Computed values

Ac3Ni2GaO9 (space group P-3m1) / r2SCAN+U / site moments (Ni) 1.21 μB
K2MnCrCl6 (space group I4/m) / r2SCAN+U+rVV10 / electron mass (in the ab plane) 2.6 m_e / electron mass (along c) 15 m_e
RbLuPo2 (space group R-3m) / r2SCAN+rVV10 / electron density of states mass 1.4 m_e / effective density of conduction states at 300 K 4e+19 per cm³ / distance to the next conduction band 1.31 eV / hole mass 0.43 m_e / hole density of states mass 0.88 m_e / effective density of valence states at 300 K 2.1e+19 per cm³
Ag2Cu2TeO6 (space group C2/m) / r2SCAN meta-GGA / elastic constant (C46) -1.5 GPa